First-principles data

Formula; Space group; Functional; Elastic constant C46 [GPa]
BaAg8S5; P21/m; r2SCAN; 0.5